{"compound": "ZrCuSi₂", "space_group": "P4/nmm", "method": "revTPSS", "computed band gap [eV]": 0.00}
{"compound": "zinc-blende CdS", "space_group": "F-43m", "method": "DFT (LDA)", "computed band gap [eV]": 0.75, "observed": "band gap 2.37 eV (zincblende)"}
{"compound": "Hg₂AsF", "space_group": "R3m", "system": "10 GPa", "method": "HSE06+D3(BJ)", "computed band gap [eV]": 0.00}
{"compound": "PbBe₂Ge₂", "space_group": "P4/nmm", "method": "r²SCAN+SOC", "computed band gap [eV]": 0.00}
{"compound": "berndtite (SnS₂)", "space_group": "P3̄m1", "method": "PBE0", "computed band gap [eV]": 2.68, "observed": "band gap 2.2 eV (CdI2 type, berndtite)"}
{"compound": "Ga3AlN3As", "space_group": "Amm2", "method": "DFT-PBE", "computed band gap [eV]": 0.00}
{"compound": "8H-SiC", "system": "+0.75% (0001) biaxial strain", "method": "HSE06@PBE", "computed band gap [eV]": 2.69, "observed": "unstrained SiC (8H, P63mc): band gap 2.86 eV (indirect, exciton gap)"}
{"compound": "MnCoS", "space_group": "F4̄3m", "system": "6 GPa", "method": "DFT-PBEsol", "computed band gap [eV]": 0.00}